r2SCAN+D3(BJ) gives Bi substituting for Se (site 5 of 5) in Pt5S3Se5Te2 in P3m1 (20% Bi) a density of states within about 0.4 eV of the Fermi level of 0.271 states/eV per atom.
HSE06 gives yttrium-site indium (InY) in O6ScY3 in R-3 (site fraction 1/12) a lattice constant a of 9.394 Å, a lattice constant c of 10.93 Å, a mean distance from the doped site to its 6 nearest neighbours of 2.229 Å and a change in volume per atom of -0.722 %.